Simulation summary

- BaCuN (space group C2/c), (001) surface, ending in half a plane of Ba over Ba and N: r2SCAN γ$_{surf}$ 0.68 J/m^2
- Ba3AlAs3 (space group Cmce), (201) surface, ending in Ba over As, Ba, As, Al, Ba, As and Ba, from the bulk band edges: r2SCAN+rVV10 ionisation energy 2.97 eV
- TbPd2Si2 (space group I4/mmm), (001) face, top layer half a layer of Si, then Tb: r2SCAN vacuum work function 4.27 eV
- BiSnBS4 (space group P21), Sn on Bi's site: r2SCAN+rVV10 with HSE06 band edges (remark: further charges may be stable) number of singly occupied orbitals in the 0 charge state 1, number of singly occupied orbitals in the -1 charge state 0.00
- NbFeB (space group P-62m), (10-10) surface, ending in Fe over NbFeB: r2SCAN vacuum work function 4.09 eV
- MoTe$_{1.5}$Se$_{0.5}$ (space group #194), random substitutional alloy: r2SCAN+rVV10 enthalpy of formation -0.41 eV per atom
- Ca2Co12P7 (space group P-6), neutral Co vacancy, site 3j at 0.09 0.39 0, Co-rich: r2SCAN formation enthalpy 0.95 eV
- Lu$_{6}$Ge$_{4}$O$_{17}$ (space group #13), Lu$_\text{i}$: HSE06 (3+/1+) charge transition level above the VBM 3.75 eV, (3+/1+) charge transition level below the CBM 1.63 eV
- Sr$_{0.267}$Ba$_{0.733}$S$_{3}$ (space group #113), random substitutional alloy: r2SCAN+rVV10 enthalpy of formation -1.29 eV per atom
- CdSnSbP (space group Cc), (110) surface, ending in half a plane of Sb over Cd, from the bulk band edges: r2SCAN+rVV10 ionisation energy 4.67 eV
- ordered Ga$_{0.5}$Al$_{0.5}$Sb (space group #122), V$_\text{Al}$: r2SCAN+rVV10 with HSE06 band edges (remark: further charges may be stable) (1+/1-) charge transition level above the VBM 0.14 eV, (1+/1-) charge transition level below the CBM 1.28 eV, (1-/2-) charge transition level above the VBM 0.43 eV, (1-/2-) charge transition level below the CBM 0.99 eV, (2-/3-) charge transition level above the VBM 0.68 eV, (2-/3-) charge transition level below the CBM 0.73 eV
- GeVO$_{2}$ (space group #166): r2SCAN average volume per atom 11.9 Å^3/atom
- AgPdGaO$_{4}$ (101) surface (space group #74), terminated by a half-occupied layer of Ga, with Ag beneath, from the bulk band edges: HSE06 EA 4.23 eV
- Ta$_{2}$NbMoB$_{4}$ (001) surface (space group #38), terminated by 2 Ta, with 2 B beneath and, on the other side, NbMo-terminated, with 2 B beneath: r2SCAN surface energy averaged over both terminations 3.66 J/m^2, tensile surface stress averaged over both faces and all in-plane directions 4.9 N/m
- hexagonal antiperovskite LiBa$_{3}$N (11$\bar{2}$0) surface, Ba-terminated, with LiBaN beneath: r2SCAN+rVV10 vacuum work function 2.67 eV
- ordered Mg$_{0.25}$Hg$_{0.25}$Zn$_{0.5}$S (001) surface (space group #121), terminated by a half-occupied layer of Zn, with 2 S beneath, from the bulk band edges: r2SCAN EA 3.98 eV
- fluorite-type PtAl$_{2}$ (100) surface, terminated by a half-occupied layer of Pt, with 2 Al beneath: r2SCAN mean tensile surface stress (τ$_{11}$ + τ$_{22}$)/2 0.7 N/m
- Ni$_{2}$B (110) surface (space group #140), terminated by a half-occupied layer of Ni, with Ni beneath: r2SCAN out-of-plane displacement of outer nickel atoms (positive away from the slab centre) -0.24 angstrom
- Sr2FeTaO6 (space group P21/c), O migration by the vacancy mechanism, charge: -2, path: the easiest: HSE06 on a learned potential's paths migration energy ΔE$_{m}$ 0.78 eV
- Ca$_{4}$PNSe (space group #63): r2SCAN shortest Ca–N bond length 2.31 angstrom, shortest Ca–P bond length 2.89 angstrom, shortest Ca–Se bond length 2.95 angstrom
- Ca(SCN)$_{2}$ (space group #15), V$_\text{N}$, at the chemical potentials of the host's decomposition phases: r2SCAN with HSE06 band edges midgap formation energy 3.47 eV
- Ba$_{2}$Nb$_{2}$O$_{7}$ (space group #36), V$_\text{Ba}$, at (0, 0.05, 0) on Wyckoff site 4a, growth optimized to form this defect: r2SCAN with HSE06 band edges midgap formation energy 1.33 eV
- LaTmO3 (space group Pnma), interstitial H: DD-RSH-CAM (remark: further charges may be stable; 4f levels left out) (1+/1-) charge transition level above the VBM 4.69 eV, (1+/1-) charge transition level below the CBM 3.06 eV
- Ba$_{2}$NH (0001) surface (space group #166), terminated by a half-occupied layer of H, with Ba beneath: r2SCAN γ$_{surf}$ 0.48 J/m^2